We ran r²SCAN with HSE06 band edges on a Sc/ZnO (10-10) stack (remark: this method failed its lab check) and found that its electron barrier is -0.48 eV and its hole barrier is 2.98 eV.
When a CoSi2/AlGaN2 (000-1) stack is calculated with r²SCAN with HSE06 band edges (remark: this method failed its lab check), the electron barrier is 0.33 eV and the hole barrier is 3.86 eV.
We ran r²SCAN+rVV10 with HSE06 band edges on P4/nmm InBi(001) on Fm-3m CaSe(100) (remark: this method failed a lab check: a barrier's change between two metals on one substrate) and found that its electron barrier is 1.74 eV and its hole barrier is 1.10 eV.
We ran r²SCAN+rVV10 with HSE06 band edges on R-3 ZnTiO3 (0001) contacted by Fm-3m ThN (100) (remark: this method failed a lab check: a barrier's change between two metals on one substrate) and found that its electron barrier is 0.54 eV and its hole barrier is 4.22 eV.
When HfSn on AlGaN2(0001) is calculated with r²SCAN with HSE06 band edges (remark: this method failed its lab check), the electron barrier is 1.56 eV and the hole barrier is 2.63 eV.
We ran r²SCAN with HSE06 band edges on a Zr3Si2/3C-SiC (001) stack (remark: this method failed its lab check) and found that its electron barrier is 0.74 eV and its hole barrier is 1.48 eV.
When F-43m GaAs (100) contacted by C2/m NbSb2 (001) is calculated with r²SCAN+rVV10 with HSE06 band edges (remark: this method failed a lab check: a barrier's change between two metals on one substrate), the electron barrier is 1.03 eV and the hole barrier is 0.28 eV.
We ran r²SCAN with HSE06 band edges on an YSb/6H-SiC (0001) stack (remark: this method failed its lab check) and found that its electron barrier is 1.04 eV and its hole barrier is 1.87 eV.
When Cu_i at the NiGe(001)/Ge(001) interface (1.03×10¹⁴ atoms/cm²) is calculated with DFT-HSE06 (remark: another sort of site lies lower; the Fermi level reaches a band edge; an idealized interface; the same calculation in r2SCAN failed its lab check), the electron barrier is 0.68 eV and the hole barrier is 0.06 eV.
We ran r²SCAN with HSE06 band edges on a ZrSi2/Si (001) stack, with segregated Zn (remark: this method failed its lab check) and found that its electron barrier is 0.59 eV and its hole barrier is 0.53 eV.
We ran r²SCAN with hybrid band edges on amorphous TiZrO4 on Si (remark: a learned potential made the glass; this method failed its lab check) and found that its electron barrier is 0.353 eV and its hole barrier is 3.566 eV.
We ran r²SCAN+rVV10 with HSE06 band edges on C2/m CuAl(001) on Pm-3m SrZrO3(110) (remark: this method failed a lab check: a barrier's change between two metals on one substrate) and found that its electron barrier is 0.68 eV and its hole barrier is 4.17 eV.
When Ti2Ga3 on Ge(111) is calculated with r²SCAN with HSE06 band edges (remark: this method failed its lab check), the electron barrier is 0.62 eV and the hole barrier is 0.03 eV.
We ran r²SCAN+rVV10 with HSE06 band edges on Pm-3m HoRh(111) on R-3m B6O(0001) (remark: this method failed a lab check: a barrier's change between two metals on one substrate; 4f levels left out) and found that its electron barrier is 0.32 eV and its hole barrier is 2.49 eV.
When C2/c BeP2 (11-1) contacted by Im-3m Mo (110) is calculated with r²SCAN+rVV10 with HSE06 band edges (remark: this method failed a lab check: a barrier's change between two metals on one substrate), the electron barrier is 0.77 eV and the hole barrier is 0.78 eV.
We ran r²SCAN+rVV10 with HSE06 band edges on C2/c ZrMo2O8 (001) contacted by Fm-3m HfN (100) (remark: this method failed a lab check: a barrier's change between two metals on one substrate) and found that its electron barrier is 0.44 eV and its hole barrier is 3.89 eV.